First-principles data

formula  symmetry  method  result
Ta2NbWC4  R3m  PET-MAD-S 1.6 (machine-learned potential)  C44 204.7 GPa; ν (Hill average) 0.281; speed of sound (longitudinal, polycrystalline) 6.023 km/s; isotropic aggregate VS 3.325 km/s; Debye temperature ΘD from the average sound velocity 496.7 K
Ba2MnNiO6  P4/mmm  PBE  magnetic moment per atom 0.4 μB/atom
Pb2Zn3S4Se  Imm2  PBEsol  length of lattice vector a 3.949 Å; b 3.998 Å; unit-cell edge length c 31.41 Å; density ρ 5.476 g/cm^3; mean nearest-neighbor separation 2.487 Å
AlBNSb  P-6m2  PET-MAD-S 1.6+D3(BJ) (machine-learned potential)  lowest optical-branch frequency at the BZ center (negative for an imaginary mode) -177.8 cm⁻¹